DFT results

We ran r2SCAN+rVV10 on the reaction O-H* + HfCpCl3 → O-HfCl3* + CpH (HfCpCl3 = trichloro(cyclopentadienyl)hafnium) at a full inhibitor layer of acetylacetone (enol) (bound by Hacac + OH* → C5H7O2* + H2O; 3.3 per nm²) on a-HfO2 (6.7 OH/nm²) (1.19 nm² cell) (remark: not checked against measurements; a surface atom is drawn up, over an unknown barrier; one patch of a glass that a learned potential made) and found that its reaction energy to the adsorbed products, relative to the separated reactants is 0.53 eV and its E(separated products) − E(separated reactants) is 0.98 eV.
We ran rev-vdW-DF2//r2SCAN+rVV10 on the reaction [CH3O]* + Mo(cht)(CO)3 → [CH3O]Mo(cht)(CO)2* + CO (Mo(cht)(CO)3 = tricarbonyl(cycloheptatriene)molybdenum) at a full inhibitor layer of trimethoxy(propyl)silane (bound by Si(nPr)(OMe)3 → SiC5H13O2* + CH3O*; 1.7 per nm²) on clean TiN (100) facet (1.78 nm² cell) (remark: not checked against measurements; a spectator ligand has slipped on or left its metal) and found that its reaction energy to the adsorbed products, relative to the separated reactants is 1.20 eV.
When the reaction [C8H17S]* + Ru(EtCp)2 → EtCp* + [C8H17S]Ru(EtCp) (Ru(EtCp)2 = bis(ethylcyclopentadienyl)ruthenium) at a full inhibitor layer of 1-octanethiol (bound by OctSH → C8H17S* + ½ H2; 5.7 per nm²), less one molecule per cell, on clean (0001) surface of ruthenium (1.57 nm² cell) is calculated with optB88-vdW//r2SCAN+rVV10 (remark: not checked against measurements; the reference layer relaxed to a lower form), the reaction energy to the adsorbed products, relative to the separated reactants is 1.32 eV and the E(separated products) − E(separated reactants) is 3.23 eV.
We ran optB88-vdW//r2SCAN+rVV10 on the reaction F* + Hf(MeCp)2Me(OMe) → Me* + Hf(MeCp)2F(OMe) (Hf(MeCp)2Me(OMe) = methoxo(methyl)bis(methylcyclopentadienyl)hafnium) on amorphous SiO2 with 4.1 F per nm² (1.45 nm² cell) (remark: not checked against measurements; one patch of a glass that a learned potential made; the slab has a lower form) and found that its reaction energy to the adsorbed products, relative to the separated reactants is -1.76 eV, its E(separated products) − E(separated reactants) is -0.81 eV and its E_des of the gaseous product is 0.94 eV.
We ran r2SCAN+rVV10 on the reaction [C4H9S]* + MoCl5 → Cl* + [C4H9S]MoCl4 at a full inhibitor layer of butanethiol (bound by BuSH → C4H9S* + ½ H2; 6.1 per nm²) on bare W(110) (1.48 nm² cell) (remark: not checked against measurements; other bonds change too) and found that its reaction energy to the adsorbed products, relative to the separated reactants is -0.21 eV.